Formula	Symmetry	System	Functional	Remark	Result
α-quartz silica	P3_221	defect pair of a substitutional Zr impurity at the Si site and an interstitial Li atom (Zr_Si–Li_i), charge 0, spin 1/2, about C2 symmetry, nucleus: O with 1 Si at 1.59 Å and 1 Zr at 1.95 Å, 1.95 Å from the atom with the most spin, mean of 2 alike	HSE06	-	oxygen-17 hyperfine interaction tensor eigenvalue closest to zero 2.14 MHz; ¹⁷O A-tensor eigenvalue of intermediate magnitude 5.26 MHz; ¹⁷O principal hyperfine coupling constant (largest in magnitude) 7.46 MHz; A_iso^core(¹⁷O) -0.60 MHz
alpha-PbO2-type polymorph of TiO2 with 1 indium and 1 vanadium co-substituted for titanium in every 16 formula units	-	stress-free P1 structure, lowest-energy arrangement identified	r2SCAN+rVV10	not checked against measurements; the α-PbO2-type cell's phonons weren't tested	smallest lattice constant 4.552 Å; median of the lattice constants a, b and c 4.901 Å; maximum lattice parameter 5.526 Å; cell volume per formula unit 30.82 Å³; maximum atomic displacement from ideal positions 0.21 Å
regular oxygen atom near the interface of amorphous SiO2 on β-phase Ga2O3(-201)	-	1.4 Å into the amorphous SiO2 from interface 1, total charge +1, reaction: among the atoms of O-H, a step that breaks Ga-O and O-H and forms O-H	HISS	one path at one site in one model; the products have a lower arrangement; not checked against measurements	ΔE = E_final − E_initial 0.48 eV
beta-gallium oxide	-	substitutional Mn impurity at the Ga site (Mn_Ga), octahedral Ga site, neutral charge state with 4 unpaired electrons, defect concentration 1×10²⁰ cm⁻³	PBEsol (partly with r2SCAN force constants) + T-matrix and Boltzmann transport	the same calculation in r2SCAN missed its lab check; leaves out scattering by the defect's spin or reorientation; the longest shear waves are probably too slow	mode-averaged phonon-defect scattering rate at ν = 1 THz 0.29 ns⁻¹
initially bare tetragonal SrTiO3(001), SrO-ended, after replacing 9.9 O per nm² by S	-	reaction O(surface) + H2S(g) → S(surface) + H2O(g), 1.21 nm² cell	rev-vdW-DF2//r2SCAN+rVV10	not checked against measurements; the slab may be too thin; this coverage is unstable against its neighbours, or a lower structure was missed	mean ΔE_rxn from zero up to this coverage 0.15 eV; avg. reaction energy, initial coverage 7.4 nm⁻², final coverage as stated 1.19 eV
α-alumina	-	defect pair of a substitutional Mg impurity at the Al site and a substitutional Y impurity at the Al site (Mg_Al–Y_Al), charge 0, spin 1/2, about C1 symmetry, nucleus: Mg with 6 O at 1.90 to 2.30 Å, part of the defect, 2.3 Å from the atom with the most spin	DD-PBE0 on HSE06 geometries	-	C_Q(²⁵Mg) 8.82 MHz; ∫(ρ↑ − ρ↓) dV over the atom's Voronoi cell -0.003 electrons
Ir(111), with a quarter layer of O in fcc hollows (2×2)	-	Cl atom (bonded to W, and to Ir of the surface; Cl-W 2.82 Å, Cl-surface Ir 2.34 Å) of intact adsorbed WOCl4, coverage 0.98 per nm²	PBEsol ΔSCF on r2SCAN+rVV10 geometries	not checked against measurements; partly dissociated, with a bond stretched by over 18%; at best metastable, as a reacted form is lower; a bond of the surface opens	ΔBE(Cl 2p3/2) vs. Cl bonded to W in WOCl4(g) (adsorbate-free surface work function Φ added) -2.71 eV
shorted capacitor of wurtzite Al0.67Sc0.33N (0001) on Mo(110) and under Ru(0001)	-	8 cation planes thick, ordered alloy with zigzag chains of the rarer cation, bcc Mo and hcp Ru strained to fit the film, abrupt single-domain model, polarized toward the top interface	TASK on r2SCAN+rVV10 geometries	not checked against measurements	electric field in the film perpendicular to the interfaces (positive in the polarisation direction) 3.4 MV/cm
reaction Al(N(CH3)2)2I* → Al(N(CH3)2)I* + N(CH3)2* on Al-terminated D023-ZrAl3(110)	-	-	harmonic transition-state theory on optB88-vdW//rev-vdW-DF2	the same calculation in rev-vdW-DF2 missed its lab check on barriers	log10 of the forward rate constant in s⁻¹ at 200 °C 6.5; log10 of the forward rate constant in s⁻¹ at 300 °C 7.7; log10 of the forward rate constant in s⁻¹ at 400 °C 8.5; log10 of the reverse rate constant in s⁻¹ at 300 °C, per site at unit coverages 3.9; log10 of the reaction probability per incident gas molecule at 300 °C 0.0
the reaction Si3H8* + F* → SiH3SiH2SiH2* + HF* on Mo/Si-terminated tetragonal MoSi2(110)	-	-	harmonic transition-state theory on optB88-vdW//rev-vdW-DF2	the same calculation in rev-vdW-DF2 missed its lab check on barriers; a bond is so stretched that an adsorbate may be little more than its pieces	log10 of the reverse rate constant in s⁻¹ at 300 °C, per site at unit coverages 10.0
Si(001) 2x1 (rest of the surface covered with H)	-	reaction B(C2H5)2* → BH(C2H5)* + C2H4(g) (β-hydride elimination; the group's β H atom goes to the B atom that bore the alkyl) at the two atoms of one dimer (Si-B(C2H5)2 and Si-H), slab area 2.36 nm² per cell	HSE06-D3(BJ)//r2SCAN+rVV10 with a ωB97M-V cluster correction	not checked against measurements	ΔE_rxn (to separated products) 1.64 eV
amorphous mixed oxide of indium, gallium and zinc in the atomic proportions 3:2:1	-	O atom (bonded to 2 Ga and 1 Zn; 3.29 Å from the defect) at an O vacancy holding one H (charge -1; as H on metal; the missing O was bonded to 2 In, 1 Ga and 1 Zn; nearest metals Ga at 1.9 Å, Zn at 2.1 Å, In at 2.2 Å, In at 2.4 Å and In at 3.6 Å)	LAK on r2SCAN geometries	such values missed their lab check; a learned potential made the glass; it may ionize in a larger cell; metals trap two of the electrons, and in HSE06 such forms are almost never as stable as charge +1	electric quadrupole coupling constant C_Q of the O-17 nucleus 5.25 MHz